{"formula": "HfTiN2Br2", "sg": "P2/m", "xc": "MGGAC", "electron band mass [m_0]": 1.29}